First-principles data

orthorhombic TaHf₂GeO₈ (Pmm2)
functional: DFT (PBE)
near-Fermi-level density of states (DOS, window half-width ≈ 0.4 eV): 0.171 states/eV per atom

gahnite (zinc aluminate), -2.4% biaxial strain in the (001) plane
functional: DFT-LDA
hole effective mass mh* harmonically averaged over directions: 1.125 m₀

tetragonal SnPd₂Lu₂ (P4/mbm)
functional: r2SCAN meta-GGA
near-Fermi-level density of states (DOS, window half-width ≈ 0.2 eV): 0.459 states/eV per atom

orthorhombic NbLuSi₂ (Pmc2₁)
functional: DFT (PBEsol)
theoretical band gap: 0.00 eV

cubic CdZn₃F₈ (Pm3̄m)
functional: PET-MAD-S 1.6 (machine-learned potential)
formation energy: -2.47 eV/atom

hexagonal CoRh (P6̄m2), +1% biaxial strain in the (0001) plane
functional: rev-vdW-DF2
theoretical band gap: 0.00 eV

Bi₂CdSe₄, freestanding sheet
functional: PBE+SOC
theoretical Eg (direct): 1.015 eV

cubic Al₂AsSb (F4̄3m), -1.5% biaxial strain in the (001) plane, other dimensions held
functional: DFT (PBE)
hole effective mass mh* harmonically averaged over directions: 0.205 m₀

trigonal AlCuCo (P3m1)
functional: SevenNet-0 (machine-learned potential)
formation energy: -0.08 eV/atom

B2 AgCd
functional: DFT (PBE)
near-Fermi-level density of states (DOS, window half-width ≈ 0.2 eV): 0.260 states/eV per atom
mean Fermi speed: 14.53 10⁵ m/s

tetragonal SrCaLi₂H₆ (P4/mmm)
functional: DFT (PBEsol)
remark: without LO-TO splitting
highest-frequency Γ mode without LO–TO splitting: 1339 1/cm

OsFe5Pt2 (Cmmm)
functional: MACE-MPA-0 (machine-learned potential)
remark: without LO-TO splitting
highest-frequency Γ mode without LO–TO splitting: 211 1/cm